Crystal; System; Theory; Remark; Result
single H atom trapped in an O vacancy in low-density amorphous InGaZnO4 (5.53 g cm⁻³); mean over sites; HISS + transition-state theory with r2SCAN prefactors; "a learned potential made the glass; not checked against measurements"; "order of magnitude (log10) of the per-second rate of the lowest-barrier hop from H on metal to hydroxyl at 100 °C, charge +1 -4.3; order of magnitude (log10) of the per-second rate of the lowest-barrier hop from H on metal to hydroxyl at 250 °C, charge +1 0.7; order of magnitude (log10) of the per-second rate of the lowest-barrier hop from H on metal to hydroxyl at 400 °C, charge +1 3.5"
interstitial H in amorphous Ga-Zn oxide (Ga:Zn = 1:5); mean over sites; DD-PBE0 + transition-state theory with r2SCAN prefactors; "a learned potential made the glass; not checked against measurements"; "log10(rate/s⁻¹) at T = 100 °C, metal-bound H hopping to another metal by the lowest-barrier path, charge -1 2.1; log10(rate/s⁻¹) at T = 250 °C, metal-bound H hopping to another metal by the lowest-barrier path, charge -1 5.2; log10(rate/s⁻¹) at T = 400 °C, metal-bound H hopping to another metal by the lowest-barrier path, charge -1 7.0"
doubly H-occupied O vacancy in amorphous indium gallium zinc oxide (In:Ga:Zn = 2:3:1); mean over sites; r2SCAN + transition-state theory; "a learned potential made the glass; not checked against measurements; in r2SCAN it would probably ionise first at some sites"; "log10(rate/s⁻¹) at T = 100 °C, metal-bound H hopping to another metal by the lowest-barrier path, charge 0 -1.5; log10(rate/s⁻¹) at T = 250 °C, metal-bound H hopping to another metal by the lowest-barrier path, charge 0 2.6; log10(rate/s⁻¹) at T = 400 °C, metal-bound H hopping to another metal by the lowest-barrier path, charge 0 4.9"
two H at a single O vacancy site in amorphous Ga Zn oxide with Ga and Zn in the atomic ratio 2:1; mean over sites; HSE06 (relaxed in HSE06) + transition-state theory with r2SCAN prefactors; "a learned potential made the glass; not checked against measurements"; "log10 of the per-second rate, lowest barrier, for 2 M–H → M–H + hydroxyl at charge 0 and 100 °C -9.1; log10 of the per-second rate, lowest barrier, for 2 M–H → M–H + hydroxyl at charge 0 and 250 °C -2.7; log10 of the per-second rate, lowest barrier, for 2 M–H → M–H + hydroxyl at charge 0 and 400 °C 1.0"
an O vacancy holding one H in amorphous In-Sn-Zn oxide (In:Sn:Zn = 3:1:2); mean over sites; HSE06 + transition-state theory with r2SCAN prefactors; "a learned potential made the glass; not checked against measurements; in r2SCAN it would probably ionise first at some sites"; "order of magnitude (log10) of the per-second rate of the lowest-barrier hop from H on metal to hydroxyl at 100 °C, charge +1 -1.1; order of magnitude (log10) of the per-second rate of the lowest-barrier hop from H on metal to hydroxyl at 250 °C, charge +1 3.0; order of magnitude (log10) of the per-second rate of the lowest-barrier hop from H on metal to hydroxyl at 400 °C, charge +1 5.3"
interstitial H2 in a-InGaZnO with In:Ga:Zn = 1:2:1; mean over sites beside voids; HISS + transition-state theory with r2SCAN prefactors; "a learned potential made the glass; not checked against measurements"; "log10 of the rate per second for H2 converting to one H on a metal site and a hydroxyl, lowest-barrier path, charge 0, at 100 °C 4.1; log10 of the rate per second for H2 converting to one H on a metal site and a hydroxyl, lowest-barrier path, charge 0, at 250 °C 6.3; log10 of the rate per second for H2 converting to one H on a metal site and a hydroxyl, lowest-barrier path, charge 0, at 400 °C 7.4"
interstitial hydrogen in amorphous indium gallium zinc oxide (In:Ga:Zn = 5:1:3); mean over sites; DD-PBE0 + transition-state theory with r2SCAN prefactors; "a learned potential made the glass; not checked against measurements; only 4 of 24 sites gave a value; in r2SCAN it would probably ionise first at some sites; a larger cell would probably lower r2SCAN's barrier at most sites"; "order of magnitude (log10) of the per-second rate of the lowest-barrier hop from H on metal to hydroxyl at 100 °C, charge -1 1.1; order of magnitude (log10) of the per-second rate of the lowest-barrier hop from H on metal to hydroxyl at 250 °C, charge -1 4.5; order of magnitude (log10) of the per-second rate of the lowest-barrier hop from H on metal to hydroxyl at 400 °C, charge -1 6.5"
O vacancy filled by one H in amorphous In-Ga-Zn oxide, In:Ga:Zn atomic ratio 2:1:3; mean over sites; r2SCAN + transition-state theory; "a learned potential made the glass; not checked against measurements; in r2SCAN it would probably ionise first at some sites"; "log10(rate/s⁻¹) at T = 100 °C, metal-bound H hopping to another metal by the lowest-barrier path, charge +1 -9.5; log10(rate/s⁻¹) at T = 250 °C, metal-bound H hopping to another metal by the lowest-barrier path, charge +1 -3.0; log10(rate/s⁻¹) at T = 400 °C, metal-bound H hopping to another metal by the lowest-barrier path, charge +1 0.6"
doubly H-occupied O vacancy in amorphous indium gallium zinc oxide (In:Ga:Zn = 1:1:2); mean over sites; DD-PBE0 + transition-state theory with r2SCAN prefactors; "a learned potential made the glass; not checked against measurements; in r2SCAN it would probably ionise first at some sites"; "log10 of the per-second rate, lowest barrier, for 2 M–H → M–H + hydroxyl at charge 0 and 100 °C -1.2; log10 of the per-second rate, lowest barrier, for 2 M–H → M–H + hydroxyl at charge 0 and 250 °C 2.9; log10 of the per-second rate, lowest barrier, for 2 M–H → M–H + hydroxyl at charge 0 and 400 °C 5.2"
two H at a single O vacancy site in amorphous In Ga oxide with In and Ga in the atomic ratio 3:1; mean over sites; HISS + transition-state theory with r2SCAN prefactors; "a learned potential made the glass; not checked against measurements; only 4 of 8 sites gave a value; a larger cell would probably lower r2SCAN's barrier at most sites"; "log10 of the rate per second for two metal-bound H converting to H2, lowest-barrier path, charge 0, at 100 °C -5.7; log10 of the rate per second for two metal-bound H converting to H2, lowest-barrier path, charge 0, at 250 °C -0.2; log10 of the rate per second for two metal-bound H converting to H2, lowest-barrier path, charge 0, at 400 °C 2.9"
doubly H-occupied O vacancy in amorphous indium gallium zinc oxide (In:Ga:Zn = 1:1:4); mean over sites; HISS + transition-state theory with r2SCAN prefactors; "a learned potential made the glass; not checked against measurements"; "log10(rate/s⁻¹) at T = 100 °C, metal-bound H hopping to another metal by the lowest-barrier path, charge 0 1.6; log10(rate/s⁻¹) at T = 250 °C, metal-bound H hopping to another metal by the lowest-barrier path, charge 0 4.8; log10(rate/s⁻¹) at T = 400 °C, metal-bound H hopping to another metal by the lowest-barrier path, charge 0 6.5"
O vacancy filled by one H in amorphous In-Ga-Zn oxide, In:Ga:Zn atomic ratio 1:3:2; mean over sites; HSE06 (relaxed in HSE06) + transition-state theory with r2SCAN prefactors; "a learned potential made the glass; not checked against measurements"; "log10(rate/s⁻¹) at T = 100 °C, metal-bound H hopping to another metal by the lowest-barrier path, charge +1 -9.5; log10(rate/s⁻¹) at T = 250 °C, metal-bound H hopping to another metal by the lowest-barrier path, charge +1 -2.9; log10(rate/s⁻¹) at T = 400 °C, metal-bound H hopping to another metal by the lowest-barrier path, charge +1 0.7"